Simulation summary

| Crystal | Symmetry | observed | Theory | ε(0) |
|---|---|---|---|---|
| Hf3GeO8 | I-42m | - | r²SCAN | 22.2 |
| Be2Al2S5 | C2 | - | r²SCAN | 7.3 |
| CsPbBiS3 | #156 | - | r2SCAN+rVV10 | 47.5 |
| SnWO4 | #198 | - | r2SCAN+rVV10 | 15.4 |
| HgZn2S3 | #36 | - | r2SCAN+rVV10 | 11.0 |
| LiNbRhAl | #216 | - | r²SCAN | 39.0 |
| FeAsS | P21 | - | r²SCAN | 27.4 |
| ZrBr2 | #194 | - | r2SCAN+rVV10 | 9.9 |
| ZnInGaSe4 | I-4 | - | r²SCAN | 10.1 |
| ordered Zr0.5Ti0.5O2 | #13 | Zr0.5Ti0.5O2 (phase not stated): static permittivity 39 (ceramic, cation-ordered, at 8.6 GHz) | r²SCAN | 28.7 |
| K2SeS2 | #36 | - | r2SCAN+rVV10 | 7.5 |
| SrCa2Sb2 | P-3m1 | - | r2SCAN+rVV10 | 12.5 |
| LiAu2PS4 | #23 | - | r2SCAN+D4 | 8.2 |
| Sr2BiSbO6 | #14 | - | r²SCAN | 25.7 |
| NaLi2Sb | #119 | - | r²SCAN | 26.9 |
| Be2AlF7 | #4 | - | r2SCAN+rVV10 | 3.6 |
| NaSiBO4 | #173 | - | r2SCAN+rVV10 | 6.3 |
| K2Ti(OH)6 | R-3 | - | r²SCAN | 9.4 |
| AgAlGeSe4 | #82 | - | r²SCAN | 8.9 |
| ZnNi(CN)4 | I-4m2 | - | r²SCAN | 3.7 |
| MgF2 | #12 | MgF2 (P42/mnm): static permittivity 5.1 (ceramic, hot-pressed) | r2SCAN+rVV10 | 4.2 |
| LiSnAsTe | #29 | - | r²SCAN | 11.6 |
| Na2CeSe3 | #65 | - | r2SCAN+rVV10 | 14.8 |
| wurtzite GaSb | - | GaSb (F-43m): static permittivity 15.7 (300 K) | HSE06+D3 | 13.4 |
| LiCaLaCl6 | #143 | - | r2SCAN+rVV10 | 13.4 |
| NaNbSe2 | #194 | - | r²SCAN | 13.4 |
| elpasolite Cs2NaLuF6 | - | - | r²SCAN | 7.3 |
| LaBi3S6 | #11 | - | r2SCAN+rVV10 | 55.8 |
| CuSCN | #186 | - | r2SCAN+rVV10 | 5.4 |
| Ba2CaCl6 | #71 | - | r2SCAN+rVV10 | 8.6 |
| AgBSe2 | #122 | - | r2SCAN+rVV10 | 10.2 |
| AlRhO3 | #12 | - | r²SCAN | 8.5 |